Simulation summary

## BiSb2 (P-3m1)
r2SCAN+rVV10 results
mass per unit volume: 7.74 g/cm³
decomposition energy (negative if stable): 13 meV per atom
cohesive energy (E_coh): 2.71 eV/atom
N(E_F): 0.09 per eV per atom
lab value: BiSb2 (R-3m): density 7.864 g/cm³ (282.85 K, specific gravity of Bi-Sb alloy)

## TlAlV2O8 (C2/m)
r²SCAN results
mass per unit volume: 5.07 g/cm³
decomposition energy (negative if stable): -1 meV per atom
cohesive energy (E_coh): 5.48 eV/atom

## thallium aluminum molybdate (P-3m1)
PBEsol results
mass per unit volume: 4.66 g/cm³

## cesium lithium lanthanum iodide Cs2LiLaI6 (I4/m)
r2SCAN+rVV10 results
mass per unit volume: 4.45 g/cm³
decomposition energy (negative if stable): 7 meV per atom
cohesive energy (E_coh): 3.32 eV/atom
lab value: Cs2LiLaI6 (elpasolite, Fm-3m): density 4.3 g/cm³ (approximate value, Ce-doped)

## calcium gold phosphide CaAu3P2 (P63/mmc)
r2SCAN+rVV10 results
mass per unit volume: 8.94 g/cm³
decomposition energy (negative if stable): 61 meV per atom
cohesive energy (E_coh): 3.94 eV/atom
N(E_F): 0.18 per eV per atom

## zirconium titanium sulfide ZrTi2S6 (C2/m), no spin
r2SCAN+rVV10 results
mass per unit volume: 3.42 g/cm³
cohesive energy (E_coh): 5.40 eV/atom

## calcium niobium nitride CaNbN2 (R-3m)
r²SCAN results
mass per unit volume: 5.53 g/cm³
decomposition energy (negative if stable): 14 meV per atom
cohesive energy (E_coh): 5.90 eV/atom
N(E_F): 0.41 per eV per atom

## AlGeS3 (R-3)
r2SCAN+rVV10 results
mass per unit volume: 3.28 g/cm³
decomposition energy (negative if stable): 44 meV per atom
cohesive energy (E_coh): 4.17 eV/atom

## potassium copper bromide K2CuBr3 (Pnma)
r2SCAN+rVV10 results
mass per unit volume: 3.65 g/cm³
decomposition energy (negative if stable): 3 meV per atom
cohesive energy (E_coh): 3.17 eV/atom

## Cs2SeF6 (Fm-3m)
r2SCAN+rVV10 results
mass per unit volume: 4.23 g/cm³
decomposition energy (negative if stable): 16 meV per atom
cohesive energy (E_coh): 3.51 eV/atom

## sodium rhodium gallium hydride Na2RhGaH6 (Fm-3m)
r²SCAN results
mass per unit volume: 3.79 g/cm³
decomposition energy (negative if stable): 103 meV per atom
cohesive energy (E_coh): 2.68 eV/atom
N(E_F): 0.03 per eV per atom

## potassium tantalum telluride KTa3Te6 (C2/m)
optB86b-vdW results
mass per unit volume: 7.55 g/cm³
N(E_F): 0.236 per eV per atom

## Cs2Ca2Zn2Te7 (C2/m)
r2SCAN+rVV10 results
mass per unit volume: 4.99 g/cm³
cohesive energy (E_coh): 3.13 eV/atom

## radium zirconium oxide RaZrO3 (Pm-3m)
r2SCAN+rVV10 results
mass per unit volume: 8.00 g/cm³
decomposition energy (negative if stable): -57 meV per atom
cohesive energy (E_coh): 6.84 eV/atom

## RbIn(OH)4 (C2)
PBEsol results
mass per unit volume: 4.02 g/cm³

## zinc iron oxide Zn3FeO4 (I-42m)
r²SCAN results
mass per unit volume: 5.49 g/cm³
decomposition energy (negative if stable): 90 meV per atom
cohesive energy (E_coh): 4.05 eV/atom